Computed values

| formula | system | theory | remark | Bader charge of the attacked Al [e] | Bader charge of the leaving O [e] | Bader charge of the molecule's attacking H [e] | Bader charge of the transferred H [e] |
|---|---|---|---|---|---|---|---|
| Al2SiO5 in the amorphous state | reaction Al-O + H2 → Al-H + H-O of one molecule with one Al-O bond, at one 1.76 Å bond picked as typical, with the attacked Al bonded to 4 O, and the leaving O to 3 Al at angles of 114° and 128° to the bond, in the product | r²SCAN+rVV10 | a learned potential made the glass; the attacked bond doesn't fully break | 2.47 | -1.54 | -0.74 | 0.67 |